Compound	Symmetry	System	observed	Theory	Computed band-gap energy [eV]
delta-Ni2Si	-	+2% uniaxial strain along [010]	unstrained Ni2Si (Pnma): band gap 0 eV (metallic, no gap)	DFT (PBEsol)	0.0
orthorhombic GaOBr	Pmmn, #59	-	-	HLE17	3.0
tetragonal ZrTa2Fe3	P4/mmm, #123	+2.4% biaxial strain in the (001) plane, other dimensions held	-	SCAN	0.0
distorted-rutile NbO2	I41/a, #88	-1% biaxial strain in the (001) plane	unstrained NbO2 (I41/a): band gap 0.88 eV	optB86b-vdW	0.5
okayamalite (Ca2B2SiO7)	-	-2% uniaxial strain along [100]	-	HSE06 hybrid DFT	7.8
Si2H2Cl4	P21/c	+0.5% uniaxial strain along [001]	-	LAK	5.2
monoclinic CCl3F3Ge	C2/m, #12	-	-	B3PW91	6.7
orthorhombic Sc2Te3	Fddd, #70	+2.4% shear strain between [100] and [001]	-	SCAN0	1.5
tetragonal Ti3Ru2Al	P4/mmm, #123	on the lattice of Ti3Cu2Al	-	HSE06 hybrid DFT	0.0
orthorhombic Zr3NbCN3	Amm2, #38	-	-	PBEsol+DMFT	0.0
rhombohedral Mg3Sn2S3Te2	R3m, #160	-	-	DFT (PBEsol)	0.3
monoclinic Ni3AgSn2Sb	Cm, #8	-	-	optB86b-vdW	0.0